* MoWTi2Si4 [Pmm2]: SevenNet-l3i5 (machine-learned potential) bulk modulus 168 GPa
* rhombohedral Ti2Se3 [#167]: GGA-PBEsol bulk modulus 89 GPa
* hexagonal KGaSi [#187]: GAM bulk modulus 33 GPa
* trigonal Ag3HF2 [#164]: PET-MAD-S 1.6 (machine-learned potential) bulk modulus 78 GPa
* rhombohedral CdSb2PbO6 [#146]: SevenNet-l3i5 (machine-learned potential) bulk modulus 34 GPa
* hexagonal BaPdP [#194]: HSE bulk modulus 72 GPa
* HfNb3N4 [Pmm2]: GGA-PBEsol bulk modulus 323 GPa
* HfMo2PtS8 [C2/m]: SevenNet-0 (machine-learned potential) bulk modulus 41 GPa